1. SrBaTi2O6 (space group P4/mmm), +1% biaxial strain in the (001) plane: PET-OMat-S (machine-learned potential) volume per atom 13 Å³/atom
2. Ba2PbGeF12 (space group C2/m), -4.5% uniaxial strain along [010]: PET-MAD-S 1.6 (machine-learned potential) volume per atom 15 Å³/atom